Calculated properties

bixbyite In2O3 (Ia-3), F on O's site next to N on O's site, charge +1, spin 1/2, about C1 symmetry, nucleus: In with 1 N at 2.11 Å, 4 O at 2.16 to 2.19 Å and 1 F at 2.28 Å, 2.11 Å from the atom with the most spin by r²SCAN on HSE06 geometries => quadrupole coupling eQVzz/h of ¹¹⁵In -239 MHz, net spin on the atom (in its Voronoi cell) -0.008 electrons